First-principles data

| formula | symmetry | system | method | remark | result |
|---|---|---|---|---|---|
| BiSbTe3 | P2/m | Si_Bi, an ordered alloy, with the pure elements as reservoirs | HSE06 | an unsure finite-size correction; not checked against measurements | defect formation energy with EF halfway between the VBM and CBM 1.02 eV; preferred defect charge q with the electron chemical potential at mid-gap -1 e; formation energy (charge +1, Fermi level at VBM) 1.04 eV; formation energy (charge -1, Fermi level at VBM) 1.34 eV |
| MgZnO2 | Pmc21 | Pt_i, an ordered alloy, with the pure elements as reservoirs | rev-vdW-DF2 with HSE06 band edges | a lower state may be missing; not checked against measurements | defect formation energy with EF halfway between the VBM and CBM 4.64 eV; preferred defect charge q with the electron chemical potential at mid-gap 0.00 e |
| macedonite (PbTiO3) | - | Pt_i, with the pure elements as reservoirs | r²SCAN with HSE06 band edges | a lower state may be missing; not checked against measurements | defect formation energy with EF halfway between the VBM and CBM 2.77 eV; preferred defect charge q with the electron chemical potential at mid-gap 2 e |
| GeAsSe | Pnna | Te_Se, with the pure elements as reservoirs | r²SCAN+rVV10 with HSE06 band edges | not checked against measurements | defect formation energy with EF halfway between the VBM and CBM 0.55 eV; preferred defect charge q with the electron chemical potential at mid-gap 0.00 e |
| ZrSiO4 | I41/amd | B on Si's site, with the pure elements as reservoirs | r²SCAN with HSE06 band edges | not checked against measurements | defect formation energy with EF halfway between the VBM and CBM 2.38 eV; preferred defect charge q with the electron chemical potential at mid-gap -1 e |
| InAl3P4 | P-43m | Rh_Al, an ordered alloy, with the pure elements as reservoirs | r²SCAN with HSE06 band edges | not checked against measurements | defect formation energy with EF halfway between the VBM and CBM 2.34 eV; preferred defect charge q with the electron chemical potential at mid-gap 0.00 e |
| zinc-blende InSb | F-43m | Li on In's site, with the pure elements as reservoirs | r²SCAN+rVV10 with HSE06 band edges | an unsure finite-size correction; not checked against measurements | defect formation energy with EF halfway between the VBM and CBM 0.87 eV; preferred defect charge q with the electron chemical potential at mid-gap -2 e |
| Ga3AlP4 | P-43m | Zn_i, an ordered alloy, with the pure elements as reservoirs | r²SCAN with HSE06 band edges | a lower state may be missing; not checked against measurements | defect formation energy with EF halfway between the VBM and CBM 2.62 eV; preferred defect charge q with the electron chemical potential at mid-gap 2 e |
| cubic Sc2O3 | Ia-3 | Ni_Sc, on the 8a site with 6 O neighbours at a mean 2.12 Å, with the pure elements as reservoirs | r²SCAN with HSE06 band edges | not checked against measurements | defect formation energy with EF halfway between the VBM and CBM 6.94 eV; preferred defect charge q with the electron chemical potential at mid-gap -1 e |
| GaAl3P4 | P-43m | Ni_Ga, an ordered alloy, with the pure elements as reservoirs | HSE06 | a hybrid suits this metal reservoir poorly; not checked against measurements | defect formation energy with EF halfway between the VBM and CBM 1.41 eV; preferred defect charge q with the electron chemical potential at mid-gap -1 e; formation energy (charge 0, Fermi level at VBM) 1.89 eV; formation energy (charge -1, Fermi level at VBM) 2.56 eV; formation energy (charge -2, Fermi level at VBM) 4.58 eV |
| Ga7AlAs8 | F-43m | O_As, an ordered alloy, on the 16e site with 1 Al + 3 Ga neighbours at a mean 2.45 Å, with the pure elements as reservoirs | r²SCAN with HSE06 band edges | not checked against measurements | defect formation energy with EF halfway between the VBM and CBM -0.79 eV; preferred defect charge q with the electron chemical potential at mid-gap 1 e |
| rhombohedral YOF | R-3m | Li_Y, with the pure elements as reservoirs | rev-vdW-DF2 with HSE06 band edges | not checked against measurements | defect formation energy with EF halfway between the VBM and CBM 5.50 eV; preferred defect charge q with the electron chemical potential at mid-gap -2 e |
| Mg3CdTe4 | P-43m | As_Cd, an ordered alloy, with the pure elements as reservoirs | r²SCAN+rVV10 with HSE06 band edges | not checked against measurements | defect formation energy with EF halfway between the VBM and CBM 2.44 eV; preferred defect charge q with the electron chemical potential at mid-gap 1 e |
| ZnTe | - | Pt_Zn, with the pure elements as reservoirs | rev-vdW-DF2 with HSE06 band edges | not checked against measurements | defect formation energy with EF halfway between the VBM and CBM 1.88 eV; preferred defect charge q with the electron chemical potential at mid-gap -1 e |
| sphalerite (ZnS) | - | Ni_i, with the pure elements as reservoirs | r²SCAN with HSE06 band edges | a lower state may be missing; not checked against measurements | defect formation energy with EF halfway between the VBM and CBM 2.15 eV; preferred defect charge q with the electron chemical potential at mid-gap 0.00 e |
| Ge4Se3S | P-1 | Na_Ge, an ordered alloy, on the 2i site with 1 S + 2 Se neighbours at a mean 2.53 Å, with the pure elements as reservoirs | r²SCAN+rVV10 with HSE06 band edges | not checked against measurements | defect formation energy with EF halfway between the VBM and CBM -1.84 eV; preferred defect charge q with the electron chemical potential at mid-gap -1 e |
| Al4Sb3As | P-43m | Na_i, an ordered alloy, with the pure elements as reservoirs | rev-vdW-DF2 with HSE06 band edges | a lower state may be missing; not checked against measurements | defect formation energy with EF halfway between the VBM and CBM 0.10 eV; preferred defect charge q with the electron chemical potential at mid-gap 1 e |
| Ge4SeS3 | P-1 | As on Se's site, an ordered alloy, with the pure elements as reservoirs | r²SCAN+rVV10 with HSE06 band edges | not checked against measurements | defect formation energy with EF halfway between the VBM and CBM 0.89 eV; preferred defect charge q with the electron chemical potential at mid-gap -1 e |
| ordered Mg0.25Zn0.75Se | P-43m | substitutional B on the Zn site, an ordered alloy, with the pure elements as reservoirs | HSE06 | not checked against measurements | defect formation energy with EF halfway between the VBM and CBM 2.52 eV; preferred defect charge q with the electron chemical potential at mid-gap 1 e; formation energy (charge +1, Fermi level at VBM) 1.20 eV |
| Al8SbAs7 | F-43m | N_i, an ordered alloy, with the pure elements as reservoirs | HSE06 | a lower state may be missing; not checked against measurements | defect formation energy with EF halfway between the VBM and CBM 1.50 eV; preferred defect charge q with the electron chemical potential at mid-gap 0.00 e; formation energy (charge +1, Fermi level at VBM) 1.27 eV; formation energy (charge 0, Fermi level at VBM) 1.50 eV; formation energy (charge -1, Fermi level at VBM) 2.67 eV; formation energy (charge -3, Fermi level at VBM) 5.08 eV |
| orthorhombic PbZrO3 | - | C_i, with the pure elements as reservoirs | rev-vdW-DF2 with HSE06 band edges | a lower state may be missing; not checked against measurements | defect formation energy with EF halfway between the VBM and CBM 2.37 eV; preferred defect charge q with the electron chemical potential at mid-gap 4 e |
| α-MoO3 | - | B_Mo, with the pure elements as reservoirs | r²SCAN+rVV10 with HSE06 band edges | not checked against measurements | defect formation energy with EF halfway between the VBM and CBM 3.91 eV; preferred defect charge q with the electron chemical potential at mid-gap 1 e |
| MgZn7Se8 | F-43m | B on Mg's site, an ordered alloy, with the pure elements as reservoirs | rev-vdW-DF2 with HSE06 band edges | not checked against measurements | defect formation energy with EF halfway between the VBM and CBM 3.06 eV; preferred defect charge q with the electron chemical potential at mid-gap 1 e |
| 2H-MoSe2 | P63/mmc | Li_i, with the pure elements as reservoirs | r²SCAN+rVV10 with HSE06 band edges | a lower state may be missing; not checked against measurements | defect formation energy with EF halfway between the VBM and CBM -0.90 eV; preferred defect charge q with the electron chemical potential at mid-gap 1 e |